Formula; Symmetry; Functional; Result
Ba2Zn2Sb2O; P6_3/mmc, #194; r2SCAN+rVV10; "electron mass (in the ab plane) 0.22 m_e; electron mass (along c) 0.75 m_e"
RbK4CuAs2; P6_3/mmc, #194; r2SCAN+rVV10; "electron mass (in the ab plane) 0.30 m_e; electron mass (along c) 0.19 m_e"
SrCa5Br12; C2/m, #12; r2SCAN+rVV10; "electron mass (along b) 0.74 m_e; electron mass (along a) 0.74 m_e; electron mass (normal to the ab plane) 2.5 m_e"
ordered CsSrSb0.5P0.5; P4mm, #99; r2SCAN+rVV10; "electron mass (in the ab plane) 0.26 m_e; electron mass (along c) 0.35 m_e"
Rb2Ga2O(PO4)2; P-1, #2; r²SCAN; "electron mass (at 4° from b) 0.46 m_e; electron mass (at 16° from the normal to the bc plane) 0.52 m_e; electron mass (at 7° from the normal to the ab plane) 0.61 m_e"
RbPrSeS; R3m, #160; r2SCAN+rVV10; "electron mass (in the ab plane) 0.49 m_e; electron mass (along c) 0.72 m_e"
Rb2LiNp2Se6; C2/m, #12; r2SCAN+rVV10; "electron mass (along b) 1.9 m_e; electron mass (along a) 3.1 m_e"
MgZn3W4O16; P2; r²SCAN; "electron mass (along b) 1.2 m_e; electron mass (at 10° from the normal to the bc plane) 1.7 m_e; electron mass (at 10° from c) 3.2 m_e"